{"formula": "SiS", "sg": "Cmcm, No. 63", "xc": "DFT-HSE06", "calculated bandgap energy [eV]": 0.74}
{"formula": "PdIn7V7O32S", "sg": "P1, No. 1", "xc": "r2SCANh", "formation energy [eV per atom]": -2.13}